Eu₂FeP₂ (space group Ibam) / r2SCAN / cell volume per atom 22.6 Å³/atom
Gd₂NiSi₂ (space group C2/m) / r2SCAN / cell volume per atom 19.3 Å³/atom